First-principles data

We ran the mean of r2SCAN and BEEF-vdW on O2 on Pd(111), with oxygen at 3/8 ML, away from the pair and found that its barrier to O₂ dissociation is 0.66 eV, its energy of dissociative adsorption of O₂ is -0.33 eV and its WF before O₂ adsorption is 6.20 eV.
We ran r2SCAN (VASP, free layers: 2, k points: 12, layers: 6, spin orbit: False) on O₂ on O/Os(0001) (3/8 ML O*, remote from the pair) and found that its barrier to O₂ dissociation is 0.00 eV, its energy of dissociative adsorption of O₂ is -4.02 eV and its WF before O₂ adsorption is 5.52 eV.
We ran r2SCAN (our DFT code, free layers: 2, k points: 12, layers: 4) on O₂ on bare Rh_ML/Ir(111) and found that its barrier to O₂ dissociation is 0.00 eV and its energy of dissociative adsorption of O₂ is -4.13 eV.
We ran the mean of r2SCAN and BEEF-vdW on O₂ on (0001)-oriented cobalt with an oxygen adlayer of 3/4 monolayer and found that its barrier to O₂ dissociation is 1.27 eV, its energy of dissociative adsorption of O₂ is -1.54 eV and its WF before O₂ adsorption is 6.89 eV.
When O₂ on V(110) with no preadsorbed species is calculated with r2SCAN (VASP), the barrier to O₂ dissociation is 0.00 eV, the energy of dissociative adsorption of O₂ is -10.94 eV and the WF before O₂ adsorption is 4.92 eV.
We ran the mean of r2SCAN and BEEF-vdW on O₂ on (110)-oriented tantalum with an oxygen adlayer of 1/2 monolayer and found that its barrier to O₂ dissociation is 0.00 eV, its energy of dissociative adsorption of O₂ is -8.49 eV and its WF before O₂ adsorption is 4.95 eV.